DFT results

* oxygen vacancy with incorporated nitrogen near the interface between amorphous Al$_2$O$_3$ and the amorphous InGa$_3$Zn$_2$O$_8$ beneath it, 1.1 Å into the amorphous InGa3Zn2O8 from interface 1: TASK (remark: one site in one model; includes a wider rearrangement of the stack; the same calculation in HSE06 missed its lab check) +2/-1 trap level above the valence band edge of amorphous InGa$_3$Zn$_2$O$_8$ 1.05 eV
* oxygen vacancy with incorporated hydrogen near the interface between amorphous HfO$_2$ and the amorphous InGa$_3$Zn$_2$O$_8$ beneath it, 1.0 Å into the amorphous HfO2 from interface 1: HISS (remark: one site in one model; one charge is only metastable; the passivant doesn't stay bonded at the defect; includes a wider rearrangement of the stack; the same calculation in HSE06 missed its lab check) +3/+1 trap level above the valence band edge of amorphous InGa$_3$Zn$_2$O$_8$ 4.17 eV